Calculated properties

According to HSE06-D3(BJ)//r2SCAN+rVV10 with a CCSD(T) cluster correction, the etch step (*O)2SiF2 + Cl2(g) → (*O)SiClF2 + *OCl (Cl2 breaking the Si-O back bond; once the site has reacted with 1 HF) on amorphous SiO2 surface bearing 1.4 free OH groups per square nanometer (at the Si atom initially bonded to two F (1.58, 1.58 Å) and two O (1.59, 1.60 Å), 1.59 Å bond cleaved, 1.45 nm² surface cell) (remark: not checked against measurements; one patch of a glass that a learned potential made; one site of one small amorphous model; the surface is metastable, as it has a lower form) has a ΔE_ads prior to reaction (< 0 when bound) of -0.39 eV and an energy of reaction (infinitely separated reactants to product) of 1.30 eV. According to RPBE//r2SCAN+rVV10, the reaction SnCl4(g) + H* → SnCl3* + HCl(g) (exchange with a surface group; the two bonds swap partners) at a surface Si atom on Si(110) surface with H termination (1.25 nm² supercell) (remark: not checked against measurements) has an adsorption energy of the reactant before it reacts (negative values mean binding) of 0.19 eV, a reaction energy ΔE, separated reactants → separated products of 0.40 eV, a reaction energy ΔE, separated reactants → adsorbed products (before desorption) of 0.42 eV and an energy of desorption of the gaseous product of -0.03 eV.